r2SCAN+U+rVV10 predicts that CsCrGe2Cl8 (space group P-3, No. 147) has a Ge 4p orbital occupancy per atom of 1.5, a Cl 3p orbital occupancy per atom of 5.4 and a VBM-referenced center of mass of the occupied Cl 3p partial DOS of -2.41 eV.
DFT-r2SCAN gives Ni2Pd6Au (space group C2/m, No. 12) a magnetic moment per atom of 0.40 μB per atom.